Computed values

With PBEsol on HSE06 geometries, we obtain for Fe on Al's site in α-Al2O3 [R-3c] (charge +2, spin 3/2, about C3 symmetry) a combined contribution of all aluminum atoms to the net spin magnetisation of 0.04 electrons, a combined contribution of all iron atoms to the net spin magnetisation of 2.23 electrons and a combined contribution of all oxygen atoms to the net spin magnetisation of 0.72 electrons.

Calculations on P at the Al position in wurtzite aluminum nitride [P6_3mc] (q = +1, S = 1/2, approximate Cs symmetry) with HSE (remark: this charge is never the stable one) yield a combined contribution of all aluminum atoms to the net spin magnetisation of 0.22 electrons, a combined contribution of all nitrogen atoms to the net spin magnetisation of 0.41 electrons and a combined contribution of all phosphorus atoms to the net spin magnetisation of 0.37 electrons.